| Compound | Space group | Method | Result |
|---|---|---|---|
| Hf2Ni3CuIn2 | P3m1 | r2SCAN | elastic stiffness C11 246 GPa; elastic stiffness C12 117 GPa; elastic stiffness C13 95.4 GPa; elastic stiffness C33 240 GPa; elastic stiffness C44 56.6 GPa; elastic stiffness C14 3.1 GPa |
| GaTi₆C₃ | P2₁/m, #11 | r2SCAN | elastic stiffness C46 21.0 GPa |